## Zn2AsI (I-42d)
HSE06+D3 results
calculated minimum vertical gap between the valence and conduction bands: 2.33 eV
calculated band gap including spin-orbit coupling: 2.13 eV
theoretical density: 5.24 g/cm3
ΔE vs. competing phases: 15 meV/atom

## wurtz-kesterite Ag2ZnSiS4
an optimally tuned hybrid with spin-orbit coupling results
calculated bandgap energy: 3.53 eV
measured: band gap 3.28 eV (monoclinic, direct)

## KTaSe2 (P63/mmc), (10-13) surface
r2SCAN+rVV10 results
remark: may be polar
surface energy σ: 0.67 J/m^2

## VRuIr6 (P4332)
r²SCAN results
calculated bandgap energy: 0.00 eV

## Au3TaSe4 (P-43m)
HSE06 results
calculated minimum vertical gap between the valence and conduction bands: 1.76 eV

## Li10Au3Zn4GaAl2As10 (C222)
HSE06 results
calculated minimum vertical gap between the valence and conduction bands: 0.97 eV
theoretical density: 5.62 g/cm3
ΔE vs. competing phases: 28 meV/atom

## (11-20) GeB39As37Te surface (P3)
r²SCAN results
remark: may be polar
surface energy σ: 1.75 J/m^2

## Mg3Ti2AlB12 (P6mm)
r²SCAN results
volume per atom: 9.0 Å^3/atom